Calculated properties

trigonal CsScW₂O₈ in P-3m1, No. 164 by r2SCAN meta-GGA => formation energy -2.71 eV/atom
triclinic Na₅P₃O₁₀·6H₂O in P-1, No. 2 by r2SCAN meta-GGA => formation energy -1.73 eV/atom [experiment: formation enthalpy -1.7835 eV/atom (298.15 K)]